DFT results

| Crystal | Symmetry | Theory | G$_{VRH}$ [GPa] | Polycrystalline Young's modulus (Hill) [GPa] | Frequency of the highest optical mode at Γ in the computed cell [1/cm] | WAlO$_4$–WInO$_4$ mixing energy (C2/m endmembers as reference) [meV atom⁻¹] | ν$_H$ | Longitudinal sound velocity v$_l$ (polycrystalline) [km/s] |
|---|---|---|---|---|---|---|---|---|
| W2AlInO8 | Cm | DFT-PBEsol | 108.4 | 279.7 | 844.7 | 16.61 | 0.290 | 6.716 |